Calculated properties

PBEsol gives the (100) surface of ScAg2 (space group I4/mmm) (5.4 Å film) a density of states within about 0.2 eV of the Fermi energy of 1.064 states/eV per atom.